{"formula": "Ge(110):H (1 H per top Ge)", "case": "etch step (*Ge)(*GeH)GeF2 + HF(g) + HF(g) → (*GeH)GeF3 + *GeH + HF(g) (HF breaking the Ge-Ge back bond, with a second HF as the proton's relay; once the site has reacted with 1 HF), 1.36 nm² slab model", "xc": "transition-state theory on HSE06-D3(BJ)//r2SCAN+rVV10", "remark": "r2SCAN+rVV10 missed its lab check on barriers; a higher saddle may lie on the way; the relay never takes the proton", "log10 of the rate constant in s⁻¹ for reaction from the adsorbed state at 25 °C": -16.8, "log10 of the rate constant in s⁻¹ for reaction from the adsorbed state at 250 °C": -4.2, "log10 of the rate constant in s⁻¹ for reaction from the adsorbed state at 600 °C": 2.5}
{"formula": "inward diffusion of F at the Al-terminated γ-TiAl(110) surface", "case": "indices of the four-atom cell, the most weakly bound atom of an adsorbed layer of 10.2 F atoms/nm² (7 per cell), with the others left on the surface, from its most stable site on the surface to that up to 2.15 Å deep", "xc": "RPBE on rescaled rev-vdW-DF2 geometries", "remark": "not checked against measurements; a lower route may have been missed", "ZPE-uncorrected overall barrier [eV]": 2.56}
{"formula": "Si(100)-(2×1), with one F on each dimer atom", "case": "surface F atom (bonded to Si of the adsorbate; level with the adsorbate-free surface's top heavy atom) beside reacted SiH3(NiPr2) (split into C6H16FNSi (with F from the slab, with no bond to the surface) and H (on Si)), coverage 0.85 per nm²", "xc": "r2SCAN ΔSCF on r2SCAN+rVV10 geometries", "remark": "its lab check passed, but had no case like this; other products may be lower", "F 1s BE (vs. E_vac of the adsorbate-free surface, one-point calibration to experiment) [eV]": 691.44}
{"formula": "free-standing Hf0.5Zr0.5O2 slab (parent phase: polar orthorhombic Pca21, orientation: (111), cation layers: 6)", "case": "polar axis c, Hf and Zr in alternate planes, with 1 × (OH⁻ added on the positive face and H⁺ added on the negative face), doped with 1 La for Hf and 1 interstitial H per 45 Å² cell, dopants in the outermost cation layer at the polarization's negative face", "xc": "LDA on r2SCAN+rVV10 geometries", "remark": "not checked against measurements", "solution energy relative to hexagonal La2O3, H2O and monoclinic HfO2 [eV per La]": -2.080}
{"formula": "reaction of the HF2⁻ anion with Sn(OH)3–OSn(OH)3 (model compound for SnO2) that cleaves the Sn–O linkage in water", "case": "6 additional explicit water molecules, 1 M etchant, alternative to the lowest pathway found, incoming group binds to the metal first", "xc": "ωB97M-V/C-PCM//B3LYP-D4", "remark": "this method missed its lab check; the metal has fewer neighbors than in many solids, so may react far more easily than its film; the metal may hold too few waters; ωB97M-V's barriers on metals are below measured ones; forms with a further bridge, which can be much lower, were left out", "ΔG‡ at 25 °C (maximum rise in G from the reactants or any prior minimum) [kJ mol⁻¹]": 64.6}
{"formula": "vapor-phase conversion of Si(CH2CH3)3(CH3) and Zn(C2H5)2 into Si(CH2CH3)4 and Zn(C2H5)(CH3) by exchange of ligands", "xc": "r2SCAN-D4//ωB97X-D3(BJ)", "remark": "not checked against measurements", "enthalpy of reaction at 298 K [kJ mol⁻¹]": -8.9}
{"formula": "amorphous phase of As2Se3", "case": "one CO2 molecule, most stable site in a single supercell, center 2.81 Å from the nearest unperturbed host atom, shortest guest–host distance d(O–As) = 3.11 Å, static", "xc": "r2SCAN+rVV10", "remark": "a learned potential made the glass", "total Bader charge of the molecule [e]": -0.08, "longest molecular bond length [Å]": 1.169, "maximum host-atom displacement [Å]": 0.33, "strain energy stored in the glass [eV]": 0.10}
{"formula": "Si2N2O on (001)-oriented Si", "case": "N atom (bonded to 4 Si at 1.84 to 1.88 Å; 1.8 Å from the defect's centre; 2.9 Å into the amorphous Si2N2O from the interface) at a Si dangling bond (backed by two N and one O) (charge +1; 3.6 Å into the amorphous Si2N2O from the interface) in a stack", "xc": "r2SCAN ΔSCF on HSE06 geometries", "remark": "atoms' shifts narrowly missed their lab check; one small model of the interface", "N 1s chemical shift from the average binding energy in the bulk-like region of the amorphous Si2N2O in the absence of the defect [eV]": 1.81}